DFT results

transition-state theory with Eckart tunneling on r2SCAN-D4//ωB97X-D3(BJ) run on gas-phase protolysis Ti(N(CH3)2)2Cl2 + CH3OH → Ti(N(CH3)2)2(CH3O)Cl + HCl (remark: the same calculation in ωB97M-V missed its lab check on rates) finished: log10 of the rate constant in cm³ molecule⁻¹ s⁻¹ (100 °C, high-pressure limit) = -15.5, log10 of the rate constant in cm³ molecule⁻¹ s⁻¹ (200 °C, high-pressure limit) = -15.4, log10 of the rate constant in cm³ molecule⁻¹ s⁻¹ (300 °C, high-pressure limit) = -15.3, log10 of the rate constant in cm³ molecule⁻¹ s⁻¹ (400 °C, high-pressure limit) = -15.2
optB88-vdW//rev-vdW-DF2 run on dissociation step *Pt(CH3)(CO)2 → *Pt(CH3)(CO) + *CO on the (111) facet of Pt (remark: the same calculation in rev-vdW-DF2 missed its lab check; a ligand is bound by another atom than usual) finished: activation barrier from the adsorbed reactant = 0.08 eV
r2SCAN+rVV10//rev-vdW-DF2 run on the reaction Si3H8* → SiH3SiHSiH3* + H* on Co/Si-terminated CoSi(100) precovered with 3.2 Me-amd per nm², 1.56 nm² cell, Me-amd: N,N'-dimethylacetamidinate (remark: the same calculation in rev-vdW-DF2 missed its lab check on clean surfaces' barriers; the layer has a lower arrangement that the search missed; the barrier may be far too high, as the path may not begin at the reactant's lowest pose; the slab's lower magnetic state isn't used) finished: energy of the transition state relative to the gas-phase reactant = -0.31 eV
r2SCAN molecular dynamics run on CSi [P63mc], primary knock-on silicon atom, 4H, PKA on one of the inequivalent sites of the polytype, 4 C bonded neighbours, cell of 192 atoms at 0 K, kick ≈3° off [11-20], 37° off a bond direction, line misses the Si atom 3.1 Å ahead by 0.2 Å, one run at a recoil energy of 56.3 eV finished: potential energy over the perfect crystal's (at 415.22 fs) = 27.61 eV, potential energy over the perfect crystal's (at 618.98 fs) = 19.34 eV
r2SCAN run on amorphous Ga2O3, Ga atom (bonded to 4 O; 3.46 Å from the defect) at an O vacancy holding one H (charge -1; as H on metal; the missing O was bonded to 3 Ga; nearest metals Ga at 1.5 Å, Ga at 1.7 Å, Ga at 2.0 Å, Ga at 3.1 Å and Ga at 3.3 Å) (remark: not checked against measurements; a learned potential made the glass; metals trap two of the electrons; without the cell's charged background, about 0.2 eV higher per unit of positive charge; with the core hole its sign may differ) finished: initial-state Ga 1s binding-energy shift (relative to its element's mean in the defect-free film) = 0.06 eV, initial-state Ga 1s binding-energy shift (relative to the same atom without the defect) = -0.01 eV
RPBE//rev-vdW-DF2 run on cyclo[CH2CHCHCHCHCH] adsorbed on Rh(100) (remark: the same calculation in rev-vdW-DF2 missed its lab check) finished: formation energy (against CH4(g) and H2(g)) = 6.13 eV
HSE06 run on interstitial O near the Si(001)/HfSiO4 interface, 0.5 Å into the Si from interface 2, lower (001) face of Si against HfSiO4, bonded to 3 Si at charge +2 and to 2 Si at charge -2 (remark: one site in one model; not converged with the cell's size; its depth differs with its charge; this method missed its lab check) finished: effective correlation energy U (charge +1) = -2.69 eV
r2SCAN+rVV10 run on hydroxylated (101) face of α-cristobalite SiO2 with 4.9 OH nm⁻² present as single silanols, loss peak (mostly the antisymmetric C-H stretch of CH2 bonded to two C) in the infrared difference spectrum (after less before, reacting groups only, field normal to the surface, 20 cm-1 line width) of the step O-Ru(EtCp)* + N2H4 → O-Ru(NHNH2)* + EtCpH (earlier: Ru(EtCp)(dmpd) binds at O-H and loses dmpd as Hdmpd; dmpd = 2,4-dimethylpentadienyl), 1.6 nm² supercell (remark: such values missed their lab check in r2SCAN+rVV10; the product may have lower forms) finished: harmonic wavenumber = 3033 cm-1